Simulation summary

r²SCAN predicts that ScB4 (space group P4/mbm) has an interband part of Im ε(ω) at a photon energy of 0.5 eV of 51, an interband part of Im ε(ω) at a photon energy of 0.75 eV of 38, an interband part of Im ε(ω) at a photon energy of 1 eV of 23, an interband part of Im ε(ω) at a photon energy of 1.25 eV of 13, an interband part of Im ε(ω) at a photon energy of 1.5 eV of 9.0 and an interband part of Im ε(ω) at a photon energy of 2 eV of 10. r²SCAN gives Ga6Ni10B (space group P-31m) an interband part of Im ε(ω) at a photon energy of 0.5 eV of 47, an interband part of Im ε(ω) at a photon energy of 0.75 eV of 28, an interband part of Im ε(ω) at a photon energy of 1 eV of 33, an interband part of Im ε(ω) at a photon energy of 1.25 eV of 30, an interband part of Im ε(ω) at a photon energy of 1.5 eV of 23 and an interband part of Im ε(ω) at a photon energy of 2 eV of 15. r2SCAN+rVV10 predicts that PtOs2La6Br3 (space group C2/m) has an interband part of Im ε(ω) at a photon energy of 0.5 eV of 22, an interband part of Im ε(ω) at a photon energy of 0.75 eV of 21, an interband part of Im ε(ω) at a photon energy of 1 eV of 11, an interband part of Im ε(ω) at a photon energy of 1.25 eV of 5.2, an interband part of Im ε(ω) at a photon energy of 1.5 eV of 6.4 and an interband part of Im ε(ω) at a photon energy of 2 eV of 9.3. r²SCAN gives ZnAg2Pt5 (space group I4/mmm) an interband part of Im ε(ω) at a photon energy of 0.5 eV of 96, an interband part of Im ε(ω) at a photon energy of 0.75 eV of 76, an interband part of Im ε(ω) at a photon energy of 1 eV of 57, an interband part of Im ε(ω) at a photon energy of 1.25 eV of 52, an interband part of Im ε(ω) at a photon energy of 1.5 eV of 39 and an interband part of Im ε(ω) at a photon energy of 2 eV of 24. r²SCAN predicts that Ni5Si2P3 (space group Pbca) has an interband part of Im ε(ω) at a photon energy of 3 eV of 14 and an interband part of Im ε(ω) at a photon energy of 5 eV of 12. r²SCAN predicts that Zn2Pt9Nb (space group P4/mmm) has an interband part of Im ε(ω) at a photon energy of 0.5 eV of 33, an interband part of Im ε(ω) at a photon energy of 0.75 eV of 39, an interband part of Im ε(ω) at a photon energy of 1 eV of 48, an interband part of Im ε(ω) at a photon energy of 1.25 eV of 35, an interband part of Im ε(ω) at a photon energy of 1.5 eV of 36 and an interband part of Im ε(ω) at a photon energy of 2 eV of 45. r²SCAN predicts that Al2Zn9Ca (space group I41/amd) has an interband part of Im ε(ω) at a photon energy of 0.5 eV of 150, an interband part of Im ε(ω) at a photon energy of 0.75 eV of 80, an interband part of Im ε(ω) at a photon energy of 1 eV of 57, an interband part of Im ε(ω) at a photon energy of 1.25 eV of 57, an interband part of Im ε(ω) at a photon energy of 1.5 eV of 52 and an interband part of Im ε(ω) at a photon energy of 2 eV of 39. r²SCAN predicts that Ga3MgBa2 (space group Cm) has an interband part of Im ε(ω) at a photon energy of 0.5 eV of 32, an interband part of Im ε(ω) at a photon energy of 0.75 eV of 17, an interband part of Im ε(ω) at a photon energy of 1 eV of 16, an interband part of Im ε(ω) at a photon energy of 1.25 eV of 23, an interband part of Im ε(ω) at a photon energy of 1.5 eV of 26 and an interband part of Im ε(ω) at a photon energy of 2 eV of 24. r²SCAN gives Rh2TmSi2 (space group I4/mmm) an interband part of Im ε(ω) at a photon energy of 3 eV of 9.5 and an interband part of Im ε(ω) at a photon energy of 5 eV of 7.2. r²SCAN predicts that Hf2SiAs3 (space group P-4m2) has an interband part of Im ε(ω) at a photon energy of 0.5 eV of 52, an interband part of Im ε(ω) at a photon energy of 0.75 eV of 29, an interband part of Im ε(ω) at a photon energy of 1 eV of 26, an interband part of Im ε(ω) at a photon energy of 1.25 eV of 20, an interband part of Im ε(ω) at a photon energy of 1.5 eV of 13 and an interband part of Im ε(ω) at a photon energy of 2 eV of 18. r²SCAN gives Ga2Pt2Sr (space group I4/mmm) an interband part of Im ε(ω) at a photon energy of 0.5 eV of 65, an interband part of Im ε(ω) at a photon energy of 0.75 eV of 50, an interband part of Im ε(ω) at a photon energy of 1 eV of 37, an interband part of Im ε(ω) at a photon energy of 1.25 eV of 26, an interband part of Im ε(ω) at a photon energy of 1.5 eV of 20 and an interband part of Im ε(ω) at a photon energy of 2 eV of 19. r2SCAN+rVV10 predicts that Ba5SiAt4 (space group I4/m) has an interband part of Im ε(ω) at a photon energy of 0.5 eV of 6.2, an interband part of Im ε(ω) at a photon energy of 0.75 eV of 2.1, an interband part of Im ε(ω) at a photon energy of 1 eV of 1.8, an interband part of Im ε(ω) at a photon energy of 1.25 eV of 4.6, an interband part of Im ε(ω) at a photon energy of 1.5 eV of 5.7 and an interband part of Im ε(ω) at a photon energy of 2 eV of 4.3.